Simulation summary

Compound; Case; Functional; Remark; Isotropic hyperfine constant a(²⁵Mg) [MHz]; Anisotropic ²⁵Mg hyperfine coupling constant b (A∥ = a + 2b) [MHz]
magnesium oxide; (B_{Mg} + N_{O}) complex, charge +1, spin 1/2, about Cs symmetry, nucleus: Mg with 5 O at 1.99 to 2.18 Å, 1 N at 2.23 Å and 1 B at 2.46 Å, 2.23 Å from the atom with the most spin, mean of 2 alike; PBEsol on HSE06 geometries; "this charge is never the stable one; the isotropic part lacks core polarization"; 0.70; -0.59